Task: estimate the DFT (r2SCAN) result for Zn2Pt4TaTi (P4/mmm, No. 123).
Answer: G-modulus 67 GPa and Young modulus 182 GPa

Q: What does DFT (r2SCAN) give for Sc2C3N6 (R-3c, No. 167)?
A: The ε(0) is 11.2.

Task: estimate the r²SCAN+U result for MgFeSiP3O12 (R3c, No. 161).
Answer: net magnetization 0.00 μB per atom

Q: What does DFT (r2SCAN) give for Al3Mn2Ge (P2_1, No. 4)?
A: The net magnetization is 0.00 μB per atom.

Task: estimate the hybrid DFT (HSE06) result for B4AsP3 (I-42m) (temperature: 300).
Answer: phonon thermal conductivity along c at room temperature from Boltzmann transport calculations with the HSE06 hybrid functional 287.81 W/(m K)

Task: estimate the DFT-PBEsol result for Ti2AlO4 (Fd-3m, No. 227).
Answer: average volume per atom 10.1 Å3/atom

Task: estimate the Boltzmann equation in r²SCAN+rVV10 result for AcP (Fm-3m, No. 225) (temperature: 300).
Answer: direction-averaged lattice contribution to the thermal conductivity at room temperature from Boltzmann transport theory at the r2SCAN level 12.68 W/(m K), lattice contribution to the thermal conductivity along the least conducting axis at room temperature, calculated by solving the BTE with the r²SCAN functional 12.68 W/(m K), highest-to-lowest directional ratio of lattice thermal conductivity κl at room temperature obtained by solving the BTE with r2SCAN force constants 1.00, average relative linewidth ⟨Γ/ω⟩ at room temperature from the r2SCAN phonon Boltzmann equation 1.95 % and wave-like tunneling fraction of the lattice thermal conductivity at room temperature from the Boltzmann transport equation with r2SCAN 0.42 %

Q: What does r²SCAN+U give for Ra2SrMoO6 (I4/m)?
A: The mass density is 7.44 g/cm^3 and the decomposition energy (negative if stable) is -60 meV atom⁻¹.

Q: What does DFT (r2SCAN) give for Mg2PdSb (F-43m)?
A: The net magnetization is 0.00 μB per atom.

Q: What does DFT (r2SCAN) give for BeThB3 (P4/mbm, No. 127)?
A: The bulk modulus B is 157 GPa.

Task: estimate the HSE06+D3 result for SrBiO2Br (Pnma).
Answer: calculated energy gap 4.44 eV

Task: estimate the rev-vdW-DF2 result for Bi3Ca2Na (P-62m, No. 189).
Answer: average volume per atom 34.9 Å3/atom